First-principles data

Q: What does r2SCAN give for the Mo_Al substitutional defect at the (101) symmetric [010]-tilt grain boundary in θ-CuAl$_{2}$ (on the most open Al site of the GB, 1 solute/0.92 nm²) (remark: not checked against measurements; a lower structure of the clean boundary exists)?
A: The segregation energy from a substitutional site in bulk CuAl2 (negative if bound) is 0.20 eV.